formula, symmetry, method, result
NaSrCoH₆, F4̄3m, DFT (r2SCAN), ρ_calc 3.09 g/cm^3; energy of cohesion 2.88 eV per atom
PtP₂S₇, C2, rev-vdW-DF2, cell volume per atom 24.8 Å³ per atom